{"formula": "DyTiSbO6", "sg": "P312", "xc": "r²SCAN+rVV10", "E_form [eV/atom]": -2.9}
{"formula": "BCDy₂", "sg": "C2/m, monoclinic", "xc": "r2SCAN", "bulk modulus B0 [GPa]": 64}
{"formula": "Fe₃Sn", "sg": "P6₃/mmc, hexagonal", "xc": "OFR2", "density ρ [g cm⁻³]": 8.77, "Fermi-level density of states [per eV per atom]": 0.52}
{"formula": "YBi3O6", "sg": "R-3", "xc": "r2SCAN", "modulus of rigidity [GPa]": 33, "Young modulus [GPa]": 82}
{"formula": "SmPd2Ga3", "sg": "P6/mmm", "xc": "r2SCAN", "bulk modulus B0 [GPa]": 122}
{"formula": "Co₁₃Fe₄Sm₂", "sg": "R3m, rhombohedral", "xc": "r2SCAN", "E_form [eV/atom]": -0.1}
{"formula": "Ta3AlC2", "sg": "P63/mmc", "case": "(10-10) surface", "xc": "r²SCAN+rVV10", "surface energy σ [J/m^2]": 2.6}
{"formula": "AlB", "sg": "R3m, rhombohedral", "xc": "r2SCAN", "cell volume per atom [Å³ per atom]": 11}
{"formula": "P₃Pd₄Y₂", "sg": "I4̄m2, tetragonal", "xc": "phonons alone in r²SCAN, at 300 K", "r2SCAN electron mean free path at 300 K, including any spin-orbit correction [nm]": 6.6, "phonon-limited electrical resistivity at 300 K [μΩ cm]": 67.84}
{"formula": "Mg2VO3", "sg": "P-3m1", "xc": "r²SCAN+U", "remark": "without scattering by spins", "κph,a (300 K, r2SCAN+U BTE) [W/(m·K)]": 34.09, "lattice contribution to the thermal conductivity along b at 300 K (Peierls–Boltzmann equation, r2SCAN with a Hubbard U correction) [W/(m·K)]": 34.09, "phonon thermal conductivity in the c direction at 300 K from the BTE with r2SCAN+U force constants [W/(m·K)]": 24.99, "lattice thermal conductivity along the most conductive direction at 300 K (BTE, r2SCAN+U) [W/(m·K)]": 34.09, "orientation-averaged κph at 300 K with all elements monoisotopic (Boltzmann transport, r2SCAN with a Hubbard U correction) [W/(m·K)]": 33.40}
{"formula": "Hf₂O₆Ti", "sg": "P4₂/mnm, tetragonal", "xc": "HSE06, with a core hole and no reference", "site-averaged oxygen 1s XPS binding energy by the HSE06 core-hole method [eV]": 526.70}
{"formula": "La4As3S", "sg": "Cmmm", "case": "gap: HSE06, wavelength: 193, period: 100, width: 30, height: 150", "xc": "Meep, on r²SCAN", "extinction ratio of the wire grid at 193 nm [dB]": 28.6, "TM transmittance of the wire-grid polarizer at 193 nm [%]": 28}